DFT results

MACE-MPA-0 (machine-learned potential) run on L12 NbRu3 (Pm-3m, #221), neutral Ru monovacancy (VRu), niobium-rich, 32 atoms/cell finished: defect formation enthalpy ΔH_f = 2.1 eV
DFT-HSE06 run on orthorhombic tantalum(V) oxide (Cmmm, #65), (110) facet, 11.1 Å thick film finished: ionization energy = 7.6 eV
DFT (LDA) run on tetragonal niobium disulphide (P4_2/mnm, #136), (100) facet, 12.0 Å thick film finished: density of states N(E) averaged over approximately E_F ± 0.2 eV = 0.721 states/eV per atom
DFT-PBEsol run on LuNbO4 (I41/amd) finished: atomic volume = 14 Å³ per atom
DFT-PBE run on monoclinic TiHf2NbC4 (C2/m, #12) (remark: doubtful: it includes the strain energy of another functional's geometry) finished: formation energy = -0.9 eV/atom
DFT-PBEsol run on wurtzite AlAs (P63mc), (10-10) surface, 17.4 Å film finished: average nearest-neighbor distance ⟨d_NN⟩ = 2.437 Å, slab thickness d between the centres of the outermost atoms = 15.56 Å, shortest interatomic distance = 2.360 Å
DFT (LDA) run on NaTl-type LiZn (Fd-3m), (111) surface, 3.5 Å film (remark: doubtful: it includes the strain energy of another functional's geometry) finished: γ_surf = 1.5 J/m2
DFT-PBE run on HfZr3O8 (Pmm2), P substituting for O (site 6 of 6), 1 in 16 (remark: doubtful: the moment doesn't fit the electron count, so bands are partly filled on this k-mesh) finished: total spin magnetic moment of the cell = 0.778 Bohr magnetons, largest on-site spin moment = 0.258 Bohr magnetons
rev-vdW-DF2 run on orthorhombic GaAl2 (Immm, #71), (001) facet, 17.4 Å thick film finished: density of states N(E) averaged over approximately E_F ± 0.2 eV = 0.465 states/eV per atom
revTPSS run on rhombohedral Ta3CN2 (R32, #155), neutral C monovacancy (VC), 24-atom supercell finished: density of states N(E) averaged over approximately E_F ± 0.4 eV = 0.352 states/eV per atom
DFT-r2SCAN run on monoclinic Sn2Si3C4Ge (Cm, #8) finished: unit-cell parameter a = 5.920 Å, unit-cell parameter b = 3.420 Å, c-axis length = 14.45 Å
PET-OMat-S (machine-learned potential) run on trigonal Cd4S3Se (P3m1, #156), neutral H interstitial defect (H_i), 32-atom supercell, elemental reference states finished: defect formation enthalpy ΔH_f = 1.1 eV
SCAN run on monoclinic InGaN2 (Cm, #8), (010) facet, 6.7 Å thick film finished: CBM depth below vacuum = 4.6 eV
DFT-PBEsol run on rhombohedral Cd5S4Se (R3m, #160), neutral S self-interstitial (S_i), 30-atom supercell, elemental reference states (remark: doubtful: it relaxed to a cell whose proportions differ from the given one's by over 8%) finished: defect formation enthalpy ΔH_f = 1.4 eV
r2SCAN+D3(BJ) run on Li3La3Si4 (Amm2) (remark: doubtful: it includes the strain energy of another functional's geometry) finished: formation energy = -0.3 eV/atom
DFT-PBEsol run on orthorhombic Ru2GeSi (Pmn2_1, #31) (remark: without LO-TO splitting) finished: ω_max(Γ) = 396 cm^-1
DFT-PBEsol run on L12 FeNi3 (Pm-3m), (111) surface, 8.1 Å film finished: γ_surf = 2.4 J/m2
DFT-PBEsol run on tetragonal YPtCd (I4mm, #107) finished: density of states N(E) averaged over approximately E_F ± 0.2 eV = 0.380 states/eV per atom, mean carrier speed at the Fermi energy = 5.691 10⁵ m/s, G_VRH = 33.85 GPa, isotropic Young's modulus in the Voigt–Reuss–Hill (VRH) scheme = 91.47 GPa, C11 = 131.1 GPa, C12 = 93.33 GPa
DFT (LDA) run on BiSbSeTe2 (R3m), sheet, 2 layers (remark: doubtful) finished: ionization energy = 5.6 eV
HSE06@PBE run on trigonal InGaAlAs3 (P3m1, #156), (11-20) facet, 8.2 Å thick film finished: theoretical direct band gap = 1.921 eV
DFT (LDA) run on orthorhombic Si2CGe (Pmn2_1, #31), (100) facet, 6.8 Å thick film finished: theoretical electronic band gap = 0.3 eV
rev-vdW-DF2 run on W3SeS5, atomically thin sheet (remark: doubtful: the cell and its end members may not have kept one structure) finished: ΔE_mix vs. isostructural 2D WS2 and 2D WSe2 = 0.036 meV per atom
rVV10 run on bcc tantalum metal, (001) facet, 4.9 Å thick film finished: vacuum work function = 4.0 eV; vs lab value: work function 4.15 eV (single crystal, (001) face)
vdW-DF-cx run on t-zirconium oxide, (100) facet, 3.6 Å thick film finished: CBM depth below vacuum = 2.7 eV; vs lab value: ZrO2 (phase not stated): electron affinity 2.07 eV
PBE+D3(BJ) run on monoclinic TaWS4 (Cm, #8), neutral S monovacancy (VS) (site 1 of 4), 36-atom supercell finished: average outward relaxation of the first-neighbor shell around the defect = 0.056 Å, largest atomic shift in the host crystal = 0.075 Å
r2SCAN+D3(BJ) run on InSbSTe2 (R3m) finished: unit-cell parameter a = 4.112 Å, c-axis length = 29.27 Å, ρ = 6.090 g/cm3, average nearest-neighbor distance ⟨d_NN⟩ = 2.844 Å, mean interlayer d-spacing = 9.755 Å
DFT-PBEsol run on Sn3Ge3H2, atomically thin sheet finished: density of states N(E) averaged over approximately E_F ± 0.2 eV = 0.049 states/eV per atom
DFT-PBEsol run on trigonal In2GaTe2Se (P3m1, #156), (11-20) facet, 8.4 Å thick film finished: density of states N(E) averaged over approximately E_F ± 0.2 eV = 0.333 states/eV per atom
PW91 run on LiAl3 (I4/mmm), (100) surface, 10.1 Å film (remark: doubtful: it includes the strain energy of another functional's geometry) finished: γ_surf = 0.9 J/m2
DFT-r2SCAN run on hexagonal TiNbCN (P-6m2, #187), neutral N monovacancy (VN) (next to 1 Nb and 4 Ti), 36-atom supercell finished: average outward relaxation of the first-neighbor shell around the defect = 0.082 Å, largest atomic shift in the host crystal = 0.088 Å
DFT-r2SCAN run on monoclinic TiWGa6 (C2/m, #12) finished: theoretical electronic band gap = 0.0 eV
DFT-r2SCAN run on SnSi5C4Ge2 (P3m1), P substituting for Ge (3-fold site), 12.5% P finished: density of states N(E) averaged over approximately E_F ± 0.4 eV = 0.172 states/eV per atom